When CaAgF4 (I4/mcm, tetragonal) is calculated with GGA-PBEsol, the volume is 14 Å³ per atom.
We ran MACE-MPA-0 (machine-learned potential) on ordered CaMg0.25Zn0.75 (I4/mmm, tetragonal) and found that its volume is 26 Å³ per atom.
When Ba2SiGeTe6 (P1) is calculated with GGA-PBEsol, the volume is 35 Å³ per atom.
When CaFeRuSiP (Imm2, orthorhombic) is calculated with r²SCAN, the volume is 16 Å³ per atom.
When WPtAu (P4/nmm, tetragonal) is calculated with PET-MAD-S 1.6 (machine-learned potential), the volume is 16 Å³ per atom.
When Mg2NbN3 (C2/c, monoclinic) is calculated with SevenNet-0 (machine-learned potential), the volume is 13 Å³ per atom.
We ran GGA-PBEsol on RuNiPt4 (Amm2, orthorhombic) and found that its volume is 14 Å³ per atom.
When CrBO4 (I-4, tetragonal) is calculated with GGA-PBEsol, the volume is 13 Å³ per atom.